MgAgAs-type ErNiSb, (110) plane strained biaxially by +1%; MACE-MPA-0 (machine-learned potential); energy relative to the unstrained cell: 2.537 meV/atom; mean in-plane stress, positive in tension: 1.892 GPa